BaN2Se2Sr4 (C2/m, no. 12), cell parameters taken from BaSr4N2S2 by DFT (r2SCAN) -> average nearest-neighbor distance 2.661 Å, ⟨d⟩ from the Se site to its 7 NNs 3.162 Å
In4S4SeTe (Imm2, no. 44) by DFT (r2SCAN) -> theoretical band gap 1.9 eV